melt-quenched amorphous InGaZnO<sub>4</sub> (quench rate 3 K/ps), O atom (bonded to 3 In; 3.21 Å from the defect) at interstitial H (charge -1; as H on metal; nearest metals Zn at 1.7 Å, Zn at 1.9 Å, In at 2.2 Å, Ga at 2.7 Å and Ga at 3.1 Å) by HSE06 on r2SCAN geometries (remark: such values missed their lab check; a learned potential made the glass; usually not the lowest form at this charge; includes a lasting rearrangement of the glass) -> ¹⁷O quadrupole coupling constant (C_Q) 4.65 MHz